DFT results

CaFeSiO5 (space group No. 15) was studied in r2SCAN+U, where its average spin moment m_s per Fe site including the moments it induces equals 4 μ_B. V2RhIr3 (space group Cmmm) was studied in DFT-r2SCAN, where its average spin moment m_s per V site including the moments it induces equals 0.42 μ_B. Within DFT-r2SCAN, Ca2FeN2 (space group C2/m) is found to have an average spin moment m_s per Fe site including the moments it induces of 3.21 μ_B. Mn3WO6 (space group R-3) was studied in r2SCAN+U, where its average spin moment m_s per Mn site including the moments it induces equals 5 μ_B. Within DFT-r2SCAN, VSn2 (space group No. 140) is found to have an average spin moment m_s per V site including the moments it induces of 2.34 μ_B. K2PbCoO4 (space group No. 82) was studied in r2SCAN+U, where its average spin moment m_s per Co site including the moments it induces equals 3 μ_B. MnWO4 (space group No. 119) was studied in DFT-r2SCAN, where its average spin moment m_s per Mn site including the moments it induces equals 4.9 μ_B. Sc4Sb3 (space group I-43d) was studied in DFT-r2SCAN, where its average spin moment m_s per Sc site including the moments it induces equals 0.73 μ_B. Ba3RuO6 (space group No. 14) was studied in DFT-r2SCAN, where its average spin moment m_s per Ru site including the moments it induces equals 2 μ_B. CrBrF6 (space group No. 4) was studied in r2SCAN+rVV10, where its average spin moment m_s per Cr site including the moments it induces equals 3 μ_B. BaFe2Ga9 (space group No. 191) was studied in DFT-r2SCAN (remark: With all its spins parallel, the crystal lies 96 meV per spin above this order in r2SCAN, which is far more than in the model. So its spins don't follow the model, and none of these values can be relied on), where its average spin moment m_s per Fe site including the moments it induces equals 1.01 μ_B. Na4FeI6F (space group No. 216) was studied in r2SCAN+U+rVV10, where its average spin moment m_s per Fe site including the moments it induces equals 5 μ_B. Within r2SCAN+rVV10, Cs2RhVS4 (space group No. 70) is found to have an average spin moment m_s per Rh site including the moments it induces of 2 μ_B. PbFCl-type EuIF was studied in r2SCAN+U, where its average spin moment m_s per Eu site including the moments it induces equals 6.98 μ_B. Within DFT-r2SCAN, Sr2FeInO5 (space group No. 36) is found to have an average spin moment m_s per Fe site including the moments it induces of 4.85 μ_B. Within r2SCAN+U, CuPdTeO6 (space group C2/c) is found to have an average spin moment m_s per Cu site including the moments it induces of 1 μ_B. NbV2Pt (space group No. 131) was studied in DFT-r2SCAN (remark: With all its spins parallel, the crystal lies 61 meV per spin above this order in r2SCAN, which is far less than in the model. So its spins don't follow the model, and none of these values can be relied on), where its average spin moment m_s per V site including the moments it induces equals 1.29 μ_B. CsCdVCl6 (space group C2) was studied in r2SCAN+U+rVV10, where its average spin moment m_s per V site including the moments it induces equals 2 μ_B. Within DFT-r2SCAN, Cr2ZrTaO8 (space group No. 65) is found to have an average spin moment m_s per Cr site including the moments it induces of 2.5 μ_B. Ag3TcBr2Cl6 (space group No. 12) was studied in DFT-r2SCAN, where its average spin moment m_s per Tc site including the moments it induces equals 2.02 μ_B. Within r2SCAN+U, MnV(PO4)2F2 (space group P-1) is found to have an average spin moment m_s per Mn site including the moments it induces of 4 μ_B. CaFe2Br8 (space group No. 12) was studied in r2SCAN+U+rVV10, where its average spin moment m_s per Fe site including the moments it induces equals 5 μ_B. Within r2SCAN+U, EuBiO2F (space group No. 11) is found to have an average spin moment m_s per Eu site including the moments it induces of 6.82 μ_B. Ca2AgCoF8 (space group No. 65) was studied in DFT-r2SCAN, where its average spin moment m_s per Co site including the moments it induces equals 3.99 μ_B.